Calculations on the Li-N pair (Li_Zn–N_O) in wurtzite ZnO (charge -1, C3v symmetry, local vibrational mode: the 2nd highest of 4, 2-fold degenerate, in a phonon gap) with RPBE at r2SCAN's lattice (remark: its lab check passed, but had no case like this) yield a harmonic wavenumber of 337 cm-1.

Calculations on the band of the C-H stretch of CH3 bonded to N (the 2nd highest in wavenumber of 3 such; one mode per cell) at the reacting site after the step Hf(NEtMe)4 → Hf(NEtMe)3* + NEtMe* on clean β-Si3N4(0001) surface (1.5 nm² surface cell) with r2SCAN+rVV10 (remark: such values missed their lab check in r2SCAN+rVV10; the product may have lower forms) yield a harmonic wavenumber of 2955 cm-1, an anharmonic wavenumber (Morse estimate) of 2824 cm-1 and a harmonic wavenumber with D in place of H of 2172 cm-1.

With rev-vdW-DF2, we obtain for the band of the Mo-Cl stretch of Cl bonded to Mo (mixed with the skeletal bend at Mo bonded to Cl, two O and Si; one mode per cell) at the reacting site after the step Si-H* + MoO2Cl2 → Si-MoO2Cl* + HCl on hydrogen-covered (100) face of Si0.5Ge0.5 (2×1 phase, one H bound to each dimer atom) (1.2 nm² surface cell) (remark: one random arrangement of the alloy; the product may have lower forms) a harmonic wavenumber of 415 cm-1.

Calculations on the Te-O pair (Te_Si–O_i) in c-Si (charge 0, Cs symmetry, local vibrational mode: the 2nd highest of 2, mostly of atoms other than the defect's O) with PBEsol at r2SCAN's lattice yield a harmonic wavenumber (64-site cell, one k-point) of 622 cm-1.

Calculations on the N-Si pair (N_O–Si_In) in bixbyite In2O3 (charge +3, C1 symmetry, local vibrational mode: the 4th highest of 6, mostly of atoms other than the defect's N and Si) with r²SCAN (remark: its lab check passed, but had no case like this) yield a harmonic wavenumber of 681 cm-1 and a harmonic wavenumber (¹⁵N in place of ¹⁴N at the defect's N) of 680 cm-1.

Calculations on the band of the antisymmetric Mo-F stretch of F bonded to Mo (the lower in wavenumber of 2 such; 2 modes per cell) at the reacting site after the step O-MoF5* + H2O → O-MoF4(OH)* + HF (earlier: MoF6 binds at O-H and loses F as HF) on (0001)-oriented α-Al2O3 with a hydroxylated surface (15.3 bridging OH sites/nm²) (1.4 nm² surface cell) with r2SCAN+rVV10 (remark: such values missed their lab check in r2SCAN+rVV10; the product may have lower forms; less sure, as it couples to atoms that were held) yield a harmonic wavenumber (intensity-weighted mean) of 567 cm-1 and a harmonic wavenumber with D in place of H of 563 cm-1.

With GGA-PBEsol, we obtain for the band of the symmetric C-H stretch of CH3 bonded to C (one mode per cell) at the reacting site after the step EtSH → SEt* + H* (EtSH dissociates at a bond to H) on pristine Ru(0001) slab (1.0 nm² surface cell) (remark: such values missed their lab check in r2SCAN+rVV10; the product may have lower forms) a harmonic wavenumber of 2942 cm-1.

With ωB97X-D3(BJ), we obtain for gaseous MnI3 (name: manganese triiodide) a harmonic wavenumber (mode 1 of 6 in ascending order) of 36 cm-1, a harmonic wavenumber (mode 2 of 6 in ascending order) of 57 cm-1, a harmonic wavenumber (mode 3 of 6 in ascending order) of 84 cm-1, a harmonic wavenumber (mode 4 of 6 in ascending order) of 149 cm-1, a harmonic wavenumber (mode 5 of 6 in ascending order) of 182 cm-1 and a harmonic wavenumber (mode 6 of 6 in ascending order) of 327 cm-1.

Calculations on the band of the skeletal bend at CH bonded to two C (mixed with the skeletal bend at C bonded to two C and N; the 3rd highest in wavenumber of 3 such; one mode per cell) at the reacting site after the step OH* + aniline → NHPh* + H2O on hydroxylated monoclinic HfO2(-111) with terminal and bridging OH densities of 2.3 and 2.3 nm⁻² respectively (1.3 nm² surface cell) with r2SCAN+rVV10 (remark: such values missed their lab check in r2SCAN+rVV10; the product may have lower forms) yield a harmonic wavenumber of 425 cm-1 and a harmonic wavenumber with D in place of H of 381 cm-1.

Calculations on a gain peak (mostly the O-H stretch of OH bonded to Si) in the infrared difference spectrum (after less before, reacting groups only, field normal to the surface, 20 cm-1 line width) of the step Mo(CO)6 → Mo(CO)5* + CO on Q³ α-cristobalite SiO2(101) surface (4.9 SiOH nm⁻²) (1.6 nm² surface cell) with r2SCAN+rVV10 (remark: such values missed their lab check in r2SCAN+rVV10; the product may have lower forms) yield a harmonic wavenumber of 3847 cm-1.

With HSE06 at r2SCAN's lattice, we obtain for a B atom occupying a Si lattice site in zircon-type HfSiO4 (charge -1, D2d symmetry, local vibrational mode: the 3rd highest of 3, mostly of atoms other than the defect's B, in a phonon gap) (remark: its lab check passed, but had no case like this) a harmonic wavenumber of 752 cm-1.

Calculations on the Al-vacancy pair (Al_Y–V_Y) in C-type Y2O3 (charge -3, C1 symmetry, further mode above the host's phonon bands: the 2nd highest of 2, largest on an O with 1 Al, 2 Y and 1 O as neighbours) with r²SCAN yield a harmonic wavenumber of 647 cm-1.

Calculations on the band of the symmetric N-C stretch of CH3 bonded to N (mixed with the rock of CH3 bonded to N; 3 modes per cell) at the reacting site after the step Ge-H* + Hf(NMe2)4 → Ge-Hf(NMe2)3* + HNMe2 on H-terminated Ge(100)-(2×1) (one H per dimer atom) (1.3 nm² surface cell) with rev-vdW-DF2 (remark: the product may have lower forms) yield a harmonic wavenumber (intensity-weighted mean) of 935 cm-1.

Calculations on the N-N pair (N_i–N_i) in 4H-SiC (P6_3mc) (4H polytype, charge -2, Cs symmetry, local vibrational mode: the highest of 6 found about its light atoms) with r²SCAN (remark: further local modes may be missing) yield a harmonic wavenumber of 1241 cm-1, a harmonic wavenumber (¹⁵N in place of ¹⁴N at both of the defect's N) of 1214 cm-1 and a harmonic wavenumber (¹³C in place of ¹²C at a C 1.44 Å from the defect's N) of 1229 cm-1.

Calculations on the band of the rock of CH3 bonded to C (mixed with the C-C stretch of CH3 bonded to C; one mode per cell) at the reacting site after the step EtSH → SEt* + H* (EtSH dissociates at a bond to H) on pristine Co(0001) slab (0.8 nm² surface cell) with rev-vdW-DF2 (remark: such values missed their lab check in r2SCAN+rVV10; the product may have lower forms) yield a harmonic wavenumber of 940 cm-1.

With ωB97X-D3(BJ), we obtain for gaseous GaH2F⁺ (doublet, rearranged, cation of: fluorodihydridogallium) a harmonic wavenumber (mode 1 of 6 in ascending order) of 196 cm-1, a harmonic wavenumber (mode 2 of 6 in ascending order) of 232 cm-1, a harmonic wavenumber (mode 3 of 6 in ascending order) of 333 cm-1, a harmonic wavenumber (mode 4 of 6 in ascending order) of 382 cm-1, a harmonic wavenumber (mode 5 of 6 in ascending order) of 1644 cm-1 and a harmonic wavenumber (mode 6 of 6 in ascending order) of 3928 cm-1.

With r²SCAN, we obtain for the Si-H pair (Si_As–H_i) in zinc-blende GaAs (F-43m) (charge 0, nearly C3v symmetry, local vibrational mode: the 5th highest of 6, a bend or wag of H across its bonds to Si and Ga) a harmonic wavenumber of 313 cm-1.

With ωB97X-D3(BJ), we obtain for gaseous SbH2F (name: fluorodihydridoantimony) a harmonic wavenumber (mode 1 of 6 in ascending order) of 615 cm-1, a harmonic wavenumber (mode 2 of 6 in ascending order) of 654 cm-1, a harmonic wavenumber (mode 3 of 6 in ascending order) of 689 cm-1, a harmonic wavenumber (mode 4 of 6 in ascending order) of 874 cm-1, a harmonic wavenumber (mode 5 of 6 in ascending order) of 2000 cm-1 and a harmonic wavenumber (mode 6 of 6 in ascending order) of 2001 cm-1.

Calculations on gaseous N2O⁻ (doublet, anion of: nitrous oxide) with ωB97X-D3(BJ) (remark: the ion is at best metastable) yield a harmonic wavenumber (mode 1 of 3 in ascending order) of 631 cm-1, a harmonic wavenumber (mode 2 of 3 in ascending order) of 1031 cm-1 and a harmonic wavenumber (mode 3 of 3 in ascending order) of 1748 cm-1.

Calculations on gaseous InH3 (name: indium trihydride) with ωB97X-D3(BJ) yield a harmonic wavenumber (mode 1 of 6 in ascending order) of 625 cm-1, a harmonic wavenumber (mode 2 of 6 in ascending order) of 625 cm-1, a harmonic wavenumber (mode 3 of 6 in ascending order) of 636 cm-1, a harmonic wavenumber (mode 4 of 6 in ascending order) of 1851 cm-1, a harmonic wavenumber (mode 5 of 6 in ascending order) of 1851 cm-1 and a harmonic wavenumber (mode 6 of 6 in ascending order) of 1872 cm-1.

Calculations on the H-H pair (H_i–H_i) in cuprite (Cu2O) (charge 0, C1 symmetry, local vibrational mode: the 3rd highest of 6 found about its light atoms) with PBEsol at r2SCAN's lattice (remark: the structure may be metastable in r2SCAN; the defect has a further local mode, which wasn't calculated) yield a harmonic wavenumber of 1218 cm-1.

Calculations on the La-H pair (La_Zr–H_i) in monoclinic ZrO2 (charge -2, C1 symmetry, local vibrational mode: the 3rd highest of 3) with PBEsol at r2SCAN's lattice yield a harmonic wavenumber (72-site cell, one k-point) of 891 cm-1.